Simulation summary

r2SCAN gives Y2Pd3AlGe4 (P-4m2) an electrons per atom (filled shells, Ge 4s) of 1.3, a band centre from the Fermi level (filled shells, Ge 4s) of -9.17 eV, an electrons per atom (filled shells, Ge 4p) of 2.9 and a band centre from the Fermi level (filled shells, Ge 4p) of -3.62 eV.
r2SCAN gives lithium actinium titanium oxide (LiAc3Ti2O9) (P-3m1, no. 164) an electrons per atom (filled shells, O 2p) of 4.8 and a band centre from the valence band top (filled shells, O 2p) of -1.94 eV.
r2SCAN+U gives lanthanum cobalt palladium oxide (La2CoPdO6) (P2_1/c, no. 14) an electrons per atom (filled shells, Pd 4d) of 7.9, a band centre from the valence band top (filled shells, Pd 4d) of -3.86 eV, an electrons per atom (filled shells, O 2p) of 4.9 and a band centre from the valence band top (filled shells, O 2p) of -2.86 eV.
r2SCAN predicts that the Zr-Ir compound ZrIr (Cmcm, no. 63) has an electrons per atom (filled shells, Zr 4d) of 2.9, a band centre from the Fermi level (filled shells, Zr 4d) of -3.10 eV, an electrons per atom (filled shells, Ir 5d) of 8.0 and a band centre from the Fermi level (filled shells, Ir 5d) of -3.20 eV.
r2SCAN+rVV10 gives C12H10O2S2 (P2_1/c, no. 14) an electrons per atom (filled shells, S 3p) of 3.7 and a band centre from the valence band top (filled shells, S 3p) of -2.96 eV.
r2SCAN predicts that the Ag-Ga compound AgGa (Pnma, no. 62) has an electrons per atom (filled shells, Ag 4d) of 9.7, a band centre from the Fermi level (filled shells, Ag 4d) of -5.40 eV, an electrons per atom (filled shells, Ga 4s) of 1.3, a band centre from the Fermi level (filled shells, Ga 4s) of -6.19 eV, an electrons per atom (filled shells, Ga 4p) of 2.2 and a band centre from the Fermi level (filled shells, Ga 4p) of -3.72 eV.
r2SCAN gives lanthanum palladium gold carbide (La6PdAu2C) (P2_1/c, no. 14) an electrons per atom (filled shells, La 5d) of 2.1, a band centre from the Fermi level (filled shells, La 5d) of -1.76 eV, an electrons per atom (filled shells, La 4f) of 0.2, a band centre from the Fermi level (filled shells, La 4f) of -1.80 eV, an electrons per atom (filled shells, Pd 4d) of 9.2 and a band centre from the Fermi level (filled shells, Pd 4d) of -3.73 eV.
r2SCAN gives the Ca-Au-Bi compound CaAu10Bi (Pmmm, no. 47) an electrons per atom (filled shells, Au 5d) of 9.8, a band centre from the Fermi level (filled shells, Au 5d) of -4.33 eV, an electrons per atom (filled shells, Bi 6s) of 2.0, a band centre from the Fermi level (filled shells, Bi 6s) of -10.96 eV, an electrons per atom (filled shells, Bi 6p) of 3.3 and a band centre from the Fermi level (filled shells, Bi 6p) of -2.58 eV.
r2SCAN+rVV10 gives gallium aluminum telluride (Ga2AlTe3) (C2/m, no. 12) an electrons per atom (filled shells, Te 5p) of 4.2 and a band centre from the valence band top (filled shells, Te 5p) of -2.67 eV.
r2SCAN gives Pd3Cu5 (Cmmm) an electrons per atom (filled shells, Pd 4d) of 9.5, a band centre from the Fermi level (filled shells, Pd 4d) of -2.73 eV, an electrons per atom (filled shells, Cu 3d) of 9.8 and a band centre from the Fermi level (filled shells, Cu 3d) of -2.33 eV.
r2SCAN gives yttrium tin germanide (YSn2Ge) (P4/mmm, no. 123) an electrons per atom (filled shells, Y 4d) of 2.2, a band centre from the Fermi level (filled shells, Y 4d) of -3.13 eV, an electrons per atom (filled shells, Sn 5s) of 1.5, a band centre from the Fermi level (filled shells, Sn 5s) of -7.26 eV, an electrons per atom (filled shells, Sn 5p) of 2.5 and a band centre from the Fermi level (filled shells, Sn 5p) of -3.48 eV.
r2SCAN predicts that La6IrGa2 (Amm2) has an electrons per atom (filled shells, Ga 4s) of 1.2, a band centre from the Fermi level (filled shells, Ga 4s) of -5.68 eV, an electrons per atom (filled shells, Ga 4p) of 2.2 and a band centre from the Fermi level (filled shells, Ga 4p) of -1.09 eV.
r2SCAN predicts that GaAl2(PO4)3 (C2, no. 5) has an electrons per atom (filled shells, Ga 4s) of 0.5, a band centre from the valence band top (filled shells, Ga 4s) of -7.18 eV, an electrons per atom (filled shells, Ga 4p) of 0.8, a band centre from the valence band top (filled shells, Ga 4p) of -4.37 eV, an electrons per atom (filled shells, Al 3p) of 0.7 and a band centre from the valence band top (filled shells, Al 3p) of -4.32 eV.
r2SCAN predicts that La2Au4GeBi (P-3m1) has an electrons per atom (filled shells, La 5d) of 2.1, a band centre from the Fermi level (filled shells, La 5d) of -2.74 eV, an electrons per atom (filled shells, La 4f) of 0.2, a band centre from the Fermi level (filled shells, La 4f) of -2.44 eV, an electrons per atom (filled shells, Au 5d) of 9.6 and a band centre from the Fermi level (filled shells, Au 5d) of -4.58 eV.
r2SCAN gives MgPdTeO6 (P-31c, no. 163) an electrons per atom (filled shells, O 2p) of 5.0 and a band centre from the valence band top (filled shells, O 2p) of -3.02 eV.
r2SCAN gives calcium iridium gallium arsenide (CaIr2GaAs) (P4/nmm, no. 129) an electrons per atom (filled shells, Ir 5d) of 8.1, a band centre from the Fermi level (filled shells, Ir 5d) of -3.11 eV, an electrons per atom (filled shells, Ga 4s) of 1.2, a band centre from the Fermi level (filled shells, Ga 4s) of -7.07 eV, an electrons per atom (filled shells, Ga 4p) of 2.2 and a band centre from the Fermi level (filled shells, Ga 4p) of -3.89 eV.
r2SCAN+U gives dicalcium ferrite (Pnma, no. 62) an electrons per atom (filled shells, Fe 3d) of 5.7, a band centre from the valence band top (filled shells, Fe 3d) of -5.83 eV, an electrons per atom (filled shells, O 2p) of 5.3 and a band centre from the valence band top (filled shells, O 2p) of -2.98 eV.
r2SCAN predicts that nickel aluminum antimonide (Ni9Al2Sb) (P4/mmm, no. 123) has an electrons per atom (filled shells, Ni 3d) of 8.9, a band centre from the Fermi level (filled shells, Ni 3d) of -2.05 eV, an electrons per atom (filled shells, Al 3p) of 2.4, a band centre from the Fermi level (filled shells, Al 3p) of -4.33 eV, an electrons per atom (filled shells, Sb 5s) of 1.6 and a band centre from the Fermi level (filled shells, Sb 5s) of -10.91 eV.
r2SCAN predicts that Au6ZnSn2 (Cmmm) has an electrons per atom (filled shells, Au 5d) of 9.7, a band centre from the Fermi level (filled shells, Au 5d) of -4.57 eV, an electrons per atom (filled shells, Zn 3d) of 10, a band centre from the Fermi level (filled shells, Zn 3d) of -7.65 eV, an electrons per atom (filled shells, Sn 5s) of 1.7 and a band centre from the Fermi level (filled shells, Sn 5s) of -6.92 eV.
r2SCAN gives yttrium rhenium oxide (Y2ReO5) (I4/m, no. 87) an electrons per atom (filled shells, Y 4d) of 1.1, a band centre from the valence band top (filled shells, Y 4d) of -3.84 eV, an electrons per atom (filled shells, Re 5d) of 4.6, a band centre from the valence band top (filled shells, Re 5d) of -4.41 eV, an electrons per atom (filled shells, O 2p) of 4.9 and a band centre from the valence band top (filled shells, O 2p) of -3.38 eV.
r2SCAN+rVV10 gives Li2Tl2Se3S (C2, no. 5) an electrons per atom (filled shells, Tl 6s) of 1.2, a band centre from the valence band top (filled shells, Tl 6s) of -6.05 eV, an electrons per atom (filled shells, Tl 6p) of 1.5, an electrons per atom (filled shells, Se 4p) of 4.7, a band centre from the valence band top (filled shells, Se 4p) of -1.56 eV and an electrons per atom (filled shells, S 3p) of 4.8.
r2SCAN+rVV10 gives KRuH2Cl8 (P-1) an electrons per atom (filled shells, Cl 3p) of 5.3 and a band centre from the valence band top (filled shells, Cl 3p) of -1.71 eV.
r2SCAN+rVV10 predicts that C15H18Cl2O (C2, no. 5) has an electrons per atom (filled shells, Cl 3p) of 5.1 and a band centre from the valence band top (filled shells, Cl 3p) of -3.34 eV.
r2SCAN gives tetragonal tungsten bronze Sr3Nb5O15 an electrons per atom (filled shells, Nb 4d) of 2.6, a band centre from the Fermi level (filled shells, Nb 4d) of -6.47 eV, an electrons per atom (filled shells, O 2p) of 5.0 and a band centre from the Fermi level (filled shells, O 2p) of -5.17 eV.
r2SCAN predicts that Nb5O12F (Pmma, no. 51) has an electrons per atom (filled shells, Nb 4d) of 2.4, a band centre from the valence band top (filled shells, Nb 4d) of -4.18 eV, an electrons per atom (filled shells, O 2p) of 4.8, a band centre from the valence band top (filled shells, O 2p) of -2.78 eV, an electrons per atom (filled shells, F 2p) of 5.6 and a band centre from the valence band top (filled shells, F 2p) of -3.29 eV.
r2SCAN gives the Pd-Au-Ga compound Pd3Au2Ga8 (Cmmm, no. 65) an electrons per atom (filled shells, Ga 4p) of 2.0 and a band centre from the Fermi level (filled shells, Ga 4p) of -4.03 eV.
r2SCAN predicts that the Sc-Pd-Al compound Sc2PdAl8 (P4/mmm, no. 123) has an electrons per atom (filled shells, Sc 3d) of 2.2, a band centre from the Fermi level (filled shells, Sc 3d) of -2.22 eV, an electrons per atom (filled shells, Pd 4d) of 9.3, a band centre from the Fermi level (filled shells, Pd 4d) of -5.08 eV, an electrons per atom (filled shells, Al 3p) of 2.2 and a band centre from the Fermi level (filled shells, Al 3p) of -3.75 eV.
r2SCAN predicts that Cs2MoC2O4S5 (Pna2_1, no. 33) has an electrons per atom (filled shells, O 2p) of 4.6, a band centre from the valence band top (filled shells, O 2p) of -4.57 eV, an electrons per atom (filled shells, S 3p) of 4.2 and a band centre from the valence band top (filled shells, S 3p) of -2.99 eV.
r2SCAN predicts that the Mg-Ni-Rh compound MgNi4Rh (F-43m, no. 216) has an electrons per atom (filled shells, Ni 3d) of 8.9, a band centre from the Fermi level (filled shells, Ni 3d) of -2.11 eV, an electrons per atom (filled shells, Rh 4d) of 8.5 and a band centre from the Fermi level (filled shells, Rh 4d) of -2.41 eV.
r2SCAN predicts that zirconium aluminum telluride (Zr5Al2Te2) (Cmce, no. 64) has an electrons per atom (filled shells, Zr 4d) of 3.2, a band centre from the Fermi level (filled shells, Zr 4d) of -1.92 eV, an electrons per atom (filled shells, Al 3p) of 2.4, a band centre from the Fermi level (filled shells, Al 3p) of -2.24 eV, an electrons per atom (filled shells, Te 5s) of 1.6 and a band centre from the Fermi level (filled shells, Te 5s) of -12.81 eV.
r2SCAN gives the Ni-Pd-Ga compound NiPdGa (Cm, no. 8) an electrons per atom (filled shells, Ni 3d) of 8.9, a band centre from the Fermi level (filled shells, Ni 3d) of -1.58 eV, an electrons per atom (filled shells, Pd 4d) of 9.3, a band centre from the Fermi level (filled shells, Pd 4d) of -3.70 eV, an electrons per atom (filled shells, Ga 4s) of 1.2 and a band centre from the Fermi level (filled shells, Ga 4s) of -7.29 eV.
r2SCAN+rVV10 predicts that calcium palladium antimonide (Ca3PdSb2) (Pnma, no. 62) has an electrons per atom (filled shells, Pd 4d) of 9.6, a band centre from the valence band top (filled shells, Pd 4d) of -2.97 eV, an electrons per atom (filled shells, Sb 5s) of 1.7, a band centre from the valence band top (filled shells, Sb 5s) of -9.27 eV, an electrons per atom (filled shells, Sb 5p) of 4.7 and a band centre from the valence band top (filled shells, Sb 5p) of -2.28 eV.